First-principles data

wurtzite GaN (space group P6_3mc, hexagonal), point defect Ru_Ga
functional: DD-RSH-CAM
remark: a lower state may be missing; a charge may not be stable
zero phonon line (hole capture at charge 0): 2.77 eV
relaxation energy (hole capture at charge 0): 0.66 eV
mean phonon energy (hole capture at charge 0): 75 meV
lower bound on the Huang Rhys factor (hole capture at charge 0): 8.8
classical barrier to nonradiative capture (hole capture at charge 0): 1.68 eV
emission peak if radiative (hole capture at charge 0): 2.11 eV

rutile TiO2, point defect K_i
functional: r2SCAN with HSE06 band edges + a polaron self-interaction correction
remark: a lower state may be missing
zero phonon line (hole capture at charge 0): 3.18 eV
relaxation energy (hole capture at charge 0): 0.69 eV
mean phonon energy (hole capture at charge 0): 80 meV
lower bound on the Huang Rhys factor (hole capture at charge 0): 8.6
classical barrier to nonradiative capture (hole capture at charge 0): 2.26 eV
emission width at 300 K (hole capture at charge 0): 0.58 eV

ordered In0.125Al0.875N (space group Cm, monoclinic), point defect B_i, alloy with ordered site occupancies
functional: r2SCAN with HSE06 band edges
remark: a lower state may be missing; an unsure finite-size correction
zero phonon line (hole capture at charge +2): 2.30 eV
relaxation energy (hole capture at charge +2): 1.13 eV
mean phonon energy (hole capture at charge +2): 84 meV
lower bound on the Huang Rhys factor (hole capture at charge +2): 13.4
classical barrier to nonradiative capture (hole capture at charge +2): 0.30 eV
emission width at 300 K (hole capture at charge +2): 0.76 eV

sapphire (Al2O3), point defect S_O
functional: r2SCAN with HSE06 band edges
zero phonon line (electron capture at charge +1): 6.12 eV
relaxation energy (electron capture at charge +1): 1.13 eV
mean phonon energy (electron capture at charge +1): 81 meV
lower bound on the Huang Rhys factor (electron capture at charge +1): 14.0
classical barrier to nonradiative capture (electron capture at charge +1): 5.51 eV
emission width at 300 K (electron capture at charge +1): 0.74 eV